Calculated properties

Within HSE06, ordered Hg0.25Zn0.75Se (space group Pmn2_1, no. 31) is found to have a calculated Eg^dir of 1.70 eV.

ordered WSe1.5S0.5 (space group P3m1, no. 156) was studied in HSE06, where its calculated Eg^dir equals 1.65 eV.